When an O atom (bonded to 3 In and 1 Ga; 3.07 Å from the defect) at an O vacancy holding one H (charge +1; as H on metal; the missing O was bonded to 2 In and 1 Zn; nearest metals Zn at 2.1 Å, In at 2.1 Å, In at 2.1 Å, Ga at 3.0 Å and Zn at 3.5 Å) in melt-quenched amorphous InGaZnO₄ (quench rate 3 K/ps) is calculated with DFT (r2SCAN) (remark: such values missed their lab check; a learned potential made the glass), the quadrupole coupling C_Q of ¹⁷O is 2.05 MHz and the field-gradient asymmetry η is 0.81.